According to DFT-PBEsol, Zn3Pb2STe4 (space group R3m) has a formation enthalpy of -0.27 eV/atom. According to hybrid DFT (HSE06), In2CuAu2Ag (space group P3m1) (remark: doubtful: it includes the strain energy of another functional's geometry) has a formation enthalpy of -0.06 eV/atom.